Computed values

With Stillinger-Weber (force field), we obtain for rhombohedral Cd3Hg2STe4 [R3m, rhombohedral] a lowest Γ-point phonon frequency excluding acoustic modes (imaginary reported as negative) of 26.75 cm-1. Calculations on BaGaSb [P3m1] with r²SCAN yield a bulk elastic modulus of 38 GPa. Calculations on Pd5Cd [P4/mmm] with PBEsol+DMFT yield a calculated band-gap energy of 0.00 eV. Calculations on orthorhombic InGa2SbAs4 [Pmm2, orthorhombic] with r2SCAN+SOC (remark: doubtful: it includes the strain energy of another functional's geometry) yield a ΔH_f of -0.14 eV/atom. Calculations on monoclinic CaCu2SiSe2Te2 [C2, monoclinic] with HSE06 (remark: without LO-TO splitting) yield a highest optical phonon frequency at Γ of 396 cm-1. With M06-HF, we obtain for monoclinic CsLiCd3O4 [Cm, monoclinic] a calculated direct gap E_g,dir of 9.113 eV. With HSE12, we obtain for hexagonal LuAuSi [P63/mmc, hexagonal] a calculated band-gap energy of 0.00 eV. With PET-MAD-S 1.6 (machine-learned potential), we obtain for orthorhombic In4NSb3 [Amm2, orthorhombic] a volume per atom of 29.2 Å³ per atom.